Crystal & Space group & Theory & DMFT bandgap E$_{g}$ in the PM phase [eV] & Largest DMFT instantaneous local moment m$_{inst}$ along the spin quantisation axis [μB] & Maximum persistent local moment μ$_{loc}$ (one Cartesian component, paramagnetic DMFT) [μB] \\
\hline
tetragonal Co$_{3}$Ga$_{2}$ & P4/mmm & r2SCAN+DMFT at 600 K with a fixed double counting, paramagnetic & 0.0 & 1.73 & 1.25 \\